CrTiWN3 (chromium titanium tungsten nitride) [P3m1] | PET-OMat-S (machine-learned potential) | shear modulus (Hill average) 131.9 GPa | Young's modulus (Hill average) 333.8 GPa | elastic constant C11 488.2 GPa | elastic constant C12 113.5 GPa | elastic constant C13 86.82 GPa | elastic constant C33 584.5 GPa
Zn2PdPt3Si4 (zinc palladium platinum silicide) [C2] | PET-OMat-S (machine-learned potential) | shear modulus (Hill average) 52.52 GPa | Young's modulus (Hill average) 139.6 GPa | highest zone-centre vibration of the computed cell 415.8 cm⁻¹ | energy of mixing from ZnPt2Si2 and ZnPd2Si2 in the C2/m structure -5.496 meV/atom | Poisson's ratio (Hill average) 0.329 | longitudinal speed of sound in a polycrystal 4.662 km/s